## rhombohedral ordered Na₀.₅Li₀.₅TaO₃ in R3
HSE06@PBE results
calculated bandgap energy: 5.17 eV

## tetragonal Ir1 Pt4 in I4/m, Ga(Pt), 25% Ga
r2SCAN results
D(E) averaged from about 0.4 eV below to about 0.4 eV above EF: 0.901 states/eV per atom

## tetragonal ordered RbAl₀.₅Ga₀.₅O₂ in I4̄m2
SevenNet-0+D3(BJ) (machine-learned potential) results
ΔE_mix vs. Fd3̄m RbAlO₂ and Fd3̄m RbGaO₂: -5.310 meV atom⁻¹

## TaNbW2S8 in Cmm2
PBE results
cell volume per atom: 19.8 Å³/atom